Simulation summary

[HSE06 on r²SCAN geometries] F/SiO2(101) (α-cristobalite, F coverage 4.9 nm⁻²), recoil ejection of SiF from the surface, SiF with 3 Si-O bonds to the surface given a translational kick straight out along the normal, its Si starting 1.45 Å under the highest atom, in a 1.63 nm² cell at 0 K (remark: not checked against measurements): energy to remove a neutral SiF fragment to infinity without any relaxation = 16.02 eV
[r2SCAN] initially bare Ru(0001), then modified (added Cl: 11.9 per nm²), recoil ejection of Cl from the surface, kick along the outward normal to the Cl atom, which has 1 Cl-Ru bond to the surface and is outermost, 0.76 nm² cell at 0 K (remark: this method missed its lab check on differences between elements' cohesive energies): unrelaxed binding energy of Cl (cost of removal as a neutral atom, all atoms fixed) = 2.85 eV
[RPBE on r²SCAN geometries] H/Si(100)-(2×1) (1 H per dimer atom) + HF (0.8 nm⁻²), recoil ejection of F from the surface, T = 0 K, cell area A = 1.18 nm², outward recoil ⊥ surface, outermost F bound to 1 surface Si (remark: the same calculation in r2SCAN missed its lab check on differences between elements' cohesive energies): unrelaxed binding energy of F (cost of removal as a neutral atom, all atoms fixed) = 5.72 eV
[HSE06 on r²SCAN geometries] clean AlN(10-10), recoil ejection of N from the surface, kick 50° from the outward normal at a random open azimuth to the N atom, which has 3 N-Al bonds to the surface and is outermost, 0.93 nm² cell at 0 K (remark: not checked against measurements): unrelaxed binding energy of N (cost of removal as a neutral atom, all atoms fixed) = 8.84 eV
[r2SCAN] monolayer of MoS2, then modified (added O: 0.7 per nm²), recoil ejection of SO from the surface, SO with 3 S-Mo bonds to the surface given a translational kick straight out along the normal, its S starting 1.47 Å under the highest atom, in a 1.40 nm² cell at 0 K (remark: not checked against measurements): energy to remove a neutral SO fragment to infinity without any relaxation = 3.63 eV
[RPBE on r²SCAN geometries] hydroxylated α-Al2O3(1-102), with 4.1 terminal OH and 4.1 bridging OH per nm², recoil ejection of OH from the surface, surface-normal impulse toward the vacuum on all of OH, linked to the slab by 1 O–Al bond, its O located 0.75 Å below the uppermost atom, 1.22 nm² cell at 0 K (remark: not checked against measurements): energy to remove a neutral OH fragment to infinity without any relaxation = 5.74 eV
[r²SCAN+rVV10 on r²SCAN geometries] initially clean W(110) with 4.7 F atoms added per nm², recoil ejection of F from the surface, topmost F, bonded to 2 W atoms of the slab, initial velocity along the outward normal, 0.85 nm² supercell, T = 0 K (remark: the same calculation in r2SCAN missed its lab check on differences between elements' cohesive energies): unrelaxed binding energy of F (cost of removal as a neutral atom, all atoms fixed) = 5.51 eV
[HSE06 on r²SCAN geometries] Si0.5Ge0.5(100)-(2×1), with one H on each dimer atom, then modified (H replaced by F: 3.3 per nm²), recoil ejection of SiF from the surface, kick along the outward normal to the group SiF as a whole, which has 3 Si-Ge bonds to the surface and whose Si lies 1.52 Å below the highest atom, 1.22 nm² cell at 0 K (remark: not checked against measurements): energy to remove a neutral SiF fragment to infinity without any relaxation = 5.91 eV
[r²SCAN+rVV10 on r²SCAN geometries] β-Si3N4(0001) with 6.0 Cl and 6.0 NH per nm², recoil ejection of NH from the surface, kick along the outward normal to the group NH as a whole, which has 2 N-Si bonds to the surface and whose N lies 1.88 Å below the highest atom, 1.50 nm² cell at 0 K (remark: not checked against measurements): energy to remove a neutral NH fragment to infinity without any relaxation = 7.53 eV
[HSE06 on r²SCAN geometries] hydrogen-terminated germanium (111) surface with one H on each topmost atom, recoil ejection of GeH from the surface, whole GeH group kicked along the outward surface normal, 3 Ge–Ge bonds to the surface, group's Ge atom 1.55 Å below the topmost atom, 1.25 nm² cell, 0 K (remark: the same calculation in r2SCAN missed its lab check on differences between elements' cohesive energies): energy to remove a neutral GeH fragment to infinity without any relaxation = 5.77 eV
[r²SCAN+rVV10 on r²SCAN geometries] initially bare TiN(100), then modified (N replaced by 2 O: 1.4 per nm²), recoil ejection of TiO from the surface, kick along the outward normal to the group TiO as a whole, which has 4 Ti-N and 1 Ti-O bonds to the surface and whose Ti lies 1.65 Å below the highest atom, 0.71 nm² cell at 0 K (remark: not checked against measurements): energy to remove a neutral TiO fragment to infinity without any relaxation = 7.67 eV
[RPBE on r²SCAN geometries] clean Mo(110), recoil ejection of Mo from the surface, kick along the outward normal to the Mo atom, which has 10 Mo-Mo bonds to the surface and is outermost, 0.84 nm² cell at 0 K (remark: the same calculation in r2SCAN missed its lab check on differences between elements' cohesive energies): unrelaxed binding energy of Mo (cost of removal as a neutral atom, all atoms fixed) = 7.08 eV
[HSE06 on r²SCAN geometries] rearranged form of amorphous InGaZnO4 with OH, recoil ejection of OH from the surface, surface-normal impulse toward the vacuum on all of OH, linked to the slab by 1 O–Ga bond, its O located 1.33 Å below the uppermost atom, 1.16 nm² cell at 0 K (remark: not checked against measurements; a learned potential made the glass): energy to remove a neutral OH fragment to infinity without any relaxation = 4.61 eV